First-principles data

AgMg₂GaTe₄ [#121], F substituting for Te, under the most favorable growth conditions for the defect; r²SCAN+rVV10 with HSE06 band edges (remark: further charges may be stable); charge-state +1 formation energy (EF at the VB maximum) 0.98 eV; charge-state 0 formation energy (EF at the VB maximum) 2.17 eV; charge-state -1 formation energy (EF at the VB maximum) 3.35 eV
ZrAl₈C₇ [#166], dilute-limit Sn incorporation; r²SCAN (remark: it replaces Al); solution energy E_sol at solute saturation 1.91 eV; volume change of the host lattice 6.1 Å³ per solute atom
CdGaSbS [#160], Pr substituting for Cd, under the most favorable growth conditions for the defect; r²SCAN+rVV10 with HSE06 band edges; formation energy with the Fermi level at midgap 1.65 eV
Rb₂Se₂ [#189], P substituting for Se, crystallographic site 2e at (0, 0, 0.3), synthesis conditions most favoring the defect; r²SCAN+rVV10 with HSE06 band edges; charge-state +1 formation energy (EF at the VB maximum) 2.04 eV; charge-state 0 formation energy (EF at the VB maximum) 2.41 eV; charge-state -1 formation energy (EF at the VB maximum) 3.96 eV